We ran PBEsol on r2SCAN+rVV10 geometries on rutile-phase TiO₂ containing 2 Al in place of Ti and 1 vacant O site per 16 formula units (lowest arrangement found, (001) film at -1% biaxial strain, space group Fmm2, the ideal rutile cell's axes a ≤ b) (remark: not checked against measurements; the rutile cell can't hold a distortion that may lower it) and found that its average a-axis dynamical effective charge of aluminum is 3.92 e, its average Born dynamical charge of Al along b is 3.92 e, its average c-axis Born charge of aluminum is 3.45 e, its average a-axis dynamical effective charge of titanium is 5.58 e, its average Born dynamical charge of Ti along b is 5.58 e and its average c-axis Born charge of titanium is 7.10 e.